Computed values

In experiments on Co (Fm-3m), the mean surface energy is 2.282 J/m² (high temperature, near melting point).
Q: What does EAM (force field) give for the (001) beta-Co surface (8.7 Å film)?
A: The surface energy σ is 2.42 J m-2.

In the lab, O2Si (amorphous) shows a mean surface energy of 0.259 J/m² (296 K, heat of solution).
Task: estimate the LDA result for the (001) α-cristobalite O₂Si surface (space group P4₁2₁2) (10.7 Å film) (remark: doubtful: it includes the strain energy of another functional's geometry).
Answer: surface energy σ 2.15 J m-2

Task: estimate the LDA result for the (112̄0) AlO₃Sc surface (space group R3̄) (10.0 Å film).
Answer: surface energy σ 1.78 J m-2

Q: What does PBEsol give for the (001) MoSi₆W₂ surface (space group C222) (13.3 Å film) (remark: doubtful: it includes the strain energy of another functional's geometry)?
A: The surface energy σ is 2.25 J m-2.

Task: estimate the AM05 result for the (001) NaTl surface (space group Fd3̄m) (5.6 Å film) (remark: doubtful: it includes the strain energy of another functional's geometry).
Answer: surface energy σ 0.41 J m-2

Q: What does PBE give for the (010) MgSb₂Si surface (space group Pna2₁) (9.0 Å film)?
A: The surface energy σ is 0.38 J m-2.

Q: What does PET-OMat-S (machine-learned potential) give for the (110) surface of VMnN (space group I41md) (4.2 Å film)?
A: The surface energy σ is 2.06 J m-2.

Task: estimate the PBE result for the (112̄0) NaPSn surface (space group P6₃mc) (5.8 Å film) (remark: doubtful: it includes the strain energy of another functional's geometry).
Answer: surface energy σ 0.47 J m-2

Task: estimate the TPSS result for the (11-20) surface of Pb2SeTe (space group R-3m) (9.0 Å film) (remark: doubtful: it includes the strain energy of another functional's geometry).
Answer: surface energy σ 0.27 J m-2

Task: estimate the PBEsol result for the (010) surface of Cd3SeTe2 (space group Imm2) (13.8 Å film) (remark: doubtful: it includes the strain energy of another functional's geometry).
Answer: surface energy σ 0.27 J m-2

Q: What does PBEsol give for the (100) PtSi₂Ti surface (space group Pmn2₁) (6.0 Å film)?
A: The surface energy σ is 1.33 J m-2.

Q: What does PBE give for the (110) AuCuPtRu surface (space group Pmm2) (9.0 Å film)?
A: The surface energy σ is 1.38 J m-2.

Task: estimate the BLYP result for the (10-10) surface of LuS (space group P63/mmc) (9.4 Å film) (remark: doubtful: it includes the strain energy of another functional's geometry).
Answer: surface energy σ 0.58 J m-2

Q: What does PET-OMat-S (machine-learned potential) give for the (100) AgAlCo₄Ti₂ surface (space group Cmmm) (9.1 Å film)?
A: The surface energy σ is 2.09 J m-2.

Task: estimate the MACE-MPA-0 (machine-learned potential) result for the (010) m-Li₂O₃Zr surface (9.1 Å film).
Answer: surface energy σ 2.07 J m-2

Task: estimate the PBEsol result for the (112̄0) ordered In₀.₅Al₀.₅P surface (space group P3m1) (10.0 Å film).
Answer: surface energy σ 0.71 J m-2

Task: estimate the PBEsol result for the (112̄0) Be₂Co₄GaGe surface (space group R3̄m) (5.8 Å film).
Answer: surface energy σ 2.38 J m-2

Q: What does PBE give for the (110) ClFLi₂ surface (space group P4/mmm) (9.5 Å film) (remark: doubtful: the cells may differ in a second way, such as a distortion that only some of them made, so their differences needn't come from the stated change)?
A: The surface energy σ is -0.18 J m-2.

Task: estimate the PBEsol result for the (112̄0) ordered InP₀.₈Sb₀.₂ surface (space group R3m) (6.4 Å film).
Answer: surface energy σ 0.61 J m-2

Q: What does PBE give for the (10-10) surface of K5AuSb2 (space group R-3m) (6.9 Å film)?
A: The surface energy σ is 0.34 J m-2.

Task: estimate the PET-OMat-S (machine-learned potential) result for the (100) CoCu surface (space group C2/m) (8.2 Å film).
Answer: surface energy σ 1.76 J m-2

Task: estimate the PBE result for the (110) B2 HfRu surface (9.1 Å film) (remark: doubtful: it includes the strain energy of another functional's geometry).
Answer: surface energy σ 2.33 J m-2

Q: What does PBEsol give for the (001) Ni₃Sb₄ surface (space group C2/m) (5.2 Å film)?
A: The surface energy σ is 0.40 J m-2.

Q: What does r²SCAN give for the (112̄0) N₂TaW surface (space group P3m1) (9.1 Å film) (remark: doubtful: it includes the strain energy of another functional's geometry)?
A: The surface energy σ is 1.09 J m-2.

Measurements on Ni (Fm-3m) find a mean surface energy of 1.94 J/m² (at melting point, in vacuum, zero creep).
Task: estimate the MEAM (force field) result for the (311) Ni surface (11.4 Å film).
Answer: surface energy σ 2.02 J m-2

Task: estimate the WC result for the (010) face of lautite (AsCuS) (space group Pnma) (7.5 Å film) (remark: doubtful: it includes the strain energy of another functional's geometry).
Answer: surface energy σ 0.50 J m-2

Q: What does LDA give for the (100) B₂FeNi surface (space group Pmn2₁) (7.7 Å film) (remark: doubtful: it includes the strain energy of another functional's geometry)?
A: The surface energy σ is 3.66 J m-2.

Task: estimate the PBE result for the (0001) surface of Fe3Ni2 (space group R-3m) (4.1 Å film).
Answer: surface energy σ 2.19 J m-2

In experiments on O2Zr (tetragonal, P42/nmc), the mean surface energy is 0.9 J/m² (powder, nanostructure, surface enthalpy, nanocrystalline, area from XRD crystallite size, oxide melt solution calorimetry).
Q: What does PBEsol give for the (100) O₂Zr surface (space group P4₂/nmc) (9.1 Å film) (remark: doubtful: it includes the strain energy of another functional's geometry)?
A: The surface energy σ is 1.53 J m-2.

Q: What does PBEsol give for the (100) CoIrSi₂ surface (space group P2₁) (9.2 Å film) (remark: doubtful: it includes the strain energy of another functional's geometry)?
A: The surface energy σ is 2.52 J m-2.

Task: estimate the PET-OMat-S (machine-learned potential) result for the (112̄0) AuNaTe surface (space group P6₃/mmc) (9.4 Å film).
Answer: surface energy σ 0.07 J m-2

Q: What does PET-MAD-S 1.6 (machine-learned potential) give for the (112̄0) ordered Cd₀.₅Zn₀.₅Se surface (space group P3m1) (6.2 Å film)?
A: The surface energy σ is 0.35 J m-2.